Simulation summary

[B3LYP-D4/C-PCM] the aqueous cleavage of the Si-Ge bond of Si(OH)2F-GeH3 (a cluster model of SiGe) by water, 3 further explicit waters, in pure water, associative path (remark: this method missed its lab check; ωB97M-V's barriers for Ge and SiGe are far above those from measured etch rates): ΔG at 25 °C from the lower to the upper of the two points defining the ωB97M-V barrier = 80.1 kJ mol⁻¹
[B3LYP-D4/C-PCM] SiF3-CH2SiH3 Si-C bond oxidation by aqueous H2SO5, cluster model of SiC or SiCO, multi-step oxidation pathway, 3 extra explicit waters, 1 mol L⁻¹ pre-associated etchant (remark: this method missed its lab check; B3LYP-D4 and ωB97M-V disagree, so the saddle may be misplaced): ΔG at 25 °C from the lower to the upper of the two points defining the ωB97M-V barrier = 116.9 kJ mol⁻¹
[B3LYP-D4/C-PCM] aqueous HF/HCl etching of the B–O bond of BF2-OSi(OH)3 (borosilicate glass cluster model), microsolvated by 3 additional H2O, c(preassociated etchant) = 1 mol/L, associative path (remark: this method missed its lab check; rough, as its top isn't a saddle): ΔG at 25 °C from the lower to the upper of the two points defining the ωB97M-V barrier = 77.8 kJ mol⁻¹
[B3LYP-D4/C-PCM] OH⁻ attack on a Si(OSiH3)(OH)2-OSiH3 cluster representing SiO2 with Si–O bond rupture in aqueous medium, no explicit water beyond the model, etchant concentration 1 mol·L⁻¹, associative mechanism (remark: this method missed its lab check; with so few waters the barrier may be far off): ΔG at 25 °C from the lower to the upper of the two points defining the ωB97M-V barrier = 70.8 kJ mol⁻¹
[B3LYP-D4/C-PCM] the aqueous cleavage of the Si-C bond of SiF3-CH2OH (a cluster model of a low-k film, as made or after a plasma) by F⁻, 3 further explicit waters, etchant at 1 mol/L, associative path (remark: this method missed its lab check): ΔG at 25 °C from the lower to the upper of the two points defining the ωB97M-V barrier = 136.7 kJ mol⁻¹
[B3LYP-D4/C-PCM] Al–P bond cleavage in AlCl2(H2O)-PH2 (a cluster model of AlP) by HCl in aqueous solution, microsolvated by 3 additional H2O, c(preassociated etchant) = 1 mol/L, entering ligand first adds to the metal center (remark: this method missed its lab check; the metal has fewer neighbors than in many solids, so may react far more easily than its film; the metal may hold too few waters; ωB97M-V's barriers on metals are below measured ones): ΔG at 25 °C from the lower to the upper of the two points defining the ωB97M-V barrier = 48.3 kJ mol⁻¹
[B3LYP-D4/C-PCM] the aqueous cleavage of the Si-Sb bond of SiH2(OH)-SbH2 (a cluster model of antimony-doped silicon) by OH⁻ with N(CH3)4⁺, 3 further explicit waters, etchant at 1 mol/L, its parts already together, direct path with no adduct (remark: this method missed its lab check): ΔG at 25 °C from the lower to the upper of the two points defining the ωB97M-V barrier = 68.3 kJ mol⁻¹
[B3LYP-D4/C-PCM] the aqueous cleavage of the Si-O bond of Si(CH2CH2CF3)(OH)2-OSiH3 (a cluster model of a low-k film or a silane's monolayer) by HF with H3O⁺, 3 further explicit waters, etchant at 1 mol/L, its parts already together, associative path (remark: this method missed its lab check): ΔG at 25 °C from the lower to the upper of the two points defining the ωB97M-V barrier = 78.4 kJ mol⁻¹